Formula; Space group; Method; Distance to the next valence band [eV]
C₁₅H₁₂Cl₂N₂; P1̄; r2SCAN+rVV10; 0.04
Zn₃TeO₆; C2/c; r2SCAN meta-GGA; 0.00
CsCu₂AtCl₂; P2₁/m; r2SCAN+rVV10; 0.00
Na3TeF; Pm-3m; r2SCAN meta-GGA; 0.88
Bi₂Se₃; R3̄c; r2SCAN+rVV10; 0.15
SrAl₂Cl₈; I4₁/acd; r2SCAN+rVV10; 0.00
Ba₂Ag₂ZnO₂Se₂; I4/mmm; r2SCAN meta-GGA; 0.00
AgCdGaF₆; P3̄1c; r2SCAN meta-GGA; 0.00
NH₄BeF₃; P2₁/c; r2SCAN+rVV10; 0.00
Mg₃Te₄O₁₁; P1̄; r2SCAN meta-GGA; 0.01
CsRb₂KSb₂O₅; Cm; r2SCAN meta-GGA; 0.39
C₁₀H₂₂PPt; P1̄; r2SCAN+rVV10; 0.00
Na4Li2SnO5; I4mm; r2SCAN meta-GGA; 0.30
Ho₃Cu₃Sb₄; I4̄3d; r2SCAN meta-GGA; 0.00
Ag₂PtCl₂F₄; C2/m; r2SCAN meta-GGA; 0.18
BaCeAg₂Br₈; P1̄; r2SCAN+rVV10; 0.14
CsGaH₂; Pnma; r2SCAN meta-GGA; 0.09
Na₂AgYF₆; P2₁/c; r2SCAN meta-GGA; 0.00
NaCeBrCl₄; C2/m; r2SCAN+rVV10; 0.04
CsBa₂YBr₈; P2/m; r2SCAN+rVV10; 0.16
C34H44; P-1; r2SCAN+rVV10; 0.94
Cs2CaSn2S4; C2/m; r2SCAN+rVV10; 1.12
Rb₂TbBiSe₄; P2/m; r2SCAN+rVV10; 0.28
SrCa₂SnBr₈; P2/m; r2SCAN+rVV10; 1.06